Task: estimate the HSEsol result for a neutral Li interstitial in ScInAl2N4 (P3m1) (32-atom cell) (remark: doubtful).
Answer: net spin moment of the cell 0.500 μB and largest spin moment on one atom 0.044 μB

Q: What does r2SCAN give for the (010) surface of Au3In4Sb2 (Immm) (9.4 Å film)?
A: The mean distance to the nearest neighbour is 2.798 Å, the distance between the film's outermost nuclei is 8.115 Å and the shortest distance between two atoms is 2.744 Å.

Task: estimate the PBEsol result for tetragonal Ti5Au2Al (I4/mmm, #139).
Answer: bulk modulus 134 GPa

Task: estimate the r²SCAN+D3(BJ) result for a (11-20) slab of trigonal Cs2Y2S3Te (P3m1, #156) (10.3-Å-thick slab).
Answer: electron affinity 1.8 eV

Q: What does r2SCAN give for a neutral Y-on-Al antisite (site 2 of 2) in tetragonal Y5ScAl4 (P4/mmm, #123) (40-site supercell, all Δμ = 0 relative to the elemental phases)?
A: The defect formation energy is 1.4 eV.

Q: What does vdW-DF-C09 give for W replacing Cr in tetragonal Cu4CrSe4 (I-42m, #121) (sublattice concentration 1/4)?
A: The density of states within about 0.4 eV of the Fermi level is 0.429 states/eV per atom, the spin polarisation near the Fermi level is 81.03 %, the net spin moment of the cell is 7.998 μB and the largest spin moment on one atom is 2.734 μB.

Task: estimate the LDA result for a (100) film of MgNi2Si2 (about 11 Å thick (on the ordered crystal's own axes)).
Answer: density of states within about 0.2 eV of the Fermi level 0.454 states/eV per atom

Q: What does PBEsol give for tetragonal Rh2MoO6 (P42/mnm, #136)?
A: The density of states within about 0.4 eV of the Fermi level is 0.401 states/eV per atom.